DFT results

## Al(C2H5)2I on Al/Cu-terminated θ-CuAl2(101)
r2SCAN+rVV10//rev-vdW-DF2 results
remark: the same calculation in rev-vdW-DF2 missed its lab check on binding energies; a bond is so stretched that an adsorbate may be little more than its pieces
adsorption Gibbs free energy ΔG_ads(T, p) at T = 200 °C and p = 10 Pa, harmonic approximation: -0.65 eV
adsorption Gibbs free energy ΔG_ads(T, p) at T = 300 °C and p = 10 Pa, harmonic approximation: -0.40 eV
adsorption Gibbs free energy ΔG_ads(T, p) at T = 400 °C and p = 10 Pa, harmonic approximation: -0.14 eV

## Al(C2H5)I2 on aluminum-terminated D0₂₃-structured ZrAl3(110)
rev-vdW-DF2 results
remark: this method missed its lab check on binding energies; some starts fell apart, so it may be short-lived
adsorption Gibbs free energy ΔG_ads(T, p) at T = 200 °C and p = 10 Pa, harmonic approximation: -0.79 eV
adsorption Gibbs free energy ΔG_ads(T, p) at T = 300 °C and p = 10 Pa, harmonic approximation: -0.51 eV
adsorption Gibbs free energy ΔG_ads(T, p) at T = 400 °C and p = 10 Pa, harmonic approximation: -0.23 eV